{"formula": "gaseous Fe(iPr-amd)2", "case": "name: bis(N,N'-diisopropylacetamidinato)iron", "xc": "ωB97M-V//ωB97X-D3(BJ)", "spin-state splitting E_triplet − E_quintet (no ZPE) [eV]": 0.46}